First-principles data

Calculations on Rb3CaMn2Cl9 (P-3m1) with r2SCAN+U+rVV10 yield a CBM effective mass of 6.00 m_0. With r2SCAN+U, we obtain for tetragonal Ca8ZnCo3Si8O28 (P-4, #81) a CBM effective mass of 0.50 m_0. Calculations on tetragonal RbK2Mg2F7 (I4/mmm, #139) with DFT-r2SCAN yield a CBM effective mass of 0.61 m_0. With r2SCAN+rVV10, we obtain for monoclinic SiH2 (P21/m, #11) a CBM effective mass of 1.30 m_0. With DFT-r2SCAN, we obtain for hexagonal Li2O2 (P63/mmc, #194) a CBM effective mass of 0.94 m_0. With r2SCAN+U, we obtain for orthorhombic Ca2VO3 (Immm, #71) a CBM effective mass of 1.30 m_0. With r2SCAN+rVV10, we obtain for Tl2TeO2F4 (C2/m) a CBM effective mass of 0.94 m_0. With DFT-r2SCAN, we obtain for monoclinic Ag2Mo2O7 a CBM effective mass of 6.90 m_0. With DFT-r2SCAN, we obtain for δ-VO(PO4) a CBM effective mass of 3.90 m_0. With DFT-r2SCAN, we obtain for orthorhombic RaTa6O16 (Amm2, #38) a CBM effective mass of 0.70 m_0. With DFT-r2SCAN, we obtain for rhombohedral Y6AmO12 (R-3, #148) a CBM effective mass of 9.80 m_0. With DFT-r2SCAN, we obtain for tetragonal Fr3Pb2F7 (I4/mmm, #139) a CBM effective mass of 0.57 m_0. Calculations on monoclinic K3Tl2GaBr6 (C2/m, #12) with r2SCAN+rVV10 yield a CBM effective mass of 0.47 m_0. With r2SCAN+rVV10, we obtain for monoclinic BaAg2GeSe3S (Cm, #8) a CBM effective mass of 0.19 m_0. Calculations on C17H12N2 (P-1) with r2SCAN+rVV10 yield a CBM effective mass of 5.90 m_0. Calculations on orthorhombic Rb7H5Se (Cmcm, #63) with r2SCAN+rVV10 yield a CBM effective mass of 1.60 m_0. Calculations on rhombohedral CaSbF6 (R-3, #148) with DFT-r2SCAN yield a CBM effective mass of 5.50 m_0. With DFT-r2SCAN, we obtain for Pr3ReO7 (Cmcm) a CBM effective mass of 4.20 m_0. Calculations on Ru2CrSi (Fm-3m) with DFT-r2SCAN yield a CBM effective mass of 1.30 m_0. With r2SCAN+rVV10, we obtain for C30H30N6O4 (P-1) a CBM effective mass of 16.00 m_0. With r2SCAN+rVV10, we obtain for orthorhombic SrCuScTe3 (Cmcm, #63) a CBM effective mass of 0.64 m_0. With DFT-r2SCAN, we obtain for orthorhombic CsLu2Cu3Se5 (Cmcm, #63) a CBM effective mass of 0.53 m_0. With r2SCAN+rVV10, we obtain for orthorhombic Cs2AuCl (Cmcm, #63) a CBM effective mass of 0.73 m_0. With r2SCAN+U, we obtain for FeNb2O6 (Pbcn) a CBM effective mass of 6.10 m_0. Calculations on rhombohedral Al2O3 (R-3, #148) with DFT-r2SCAN yield a CBM effective mass of 0.41 m_0. Calculations on orthorhombic Lu2GeO5 (Pnma, #62) with DFT-r2SCAN yield a CBM effective mass of 0.42 m_0. With r2SCAN+rVV10, we obtain for triclinic C16H12N2NiO8S4 (P-1, #2) a CBM effective mass of 6.60 m_0. Calculations on monoclinic Li4GaCr3O8 (P2/m, #10) with r2SCAN+U yield a CBM effective mass of 4.50 m_0. With r2SCAN+rVV10, we obtain for Lu2NBr3 (C2/m) a CBM effective mass of 1.20 m_0. With r2SCAN+rVV10, we obtain for tetragonal CaPb4Se5 (I4/mmm, #139) a CBM effective mass of 0.21 m_0. With r2SCAN+rVV10, we obtain for tetragonal BiF5 (I4/m, #87) a CBM effective mass of 0.96 m_0. With DFT-r2SCAN, we obtain for orthorhombic MnMoN2 (Pbcm, #57) a CBM effective mass of 0.85 m_0.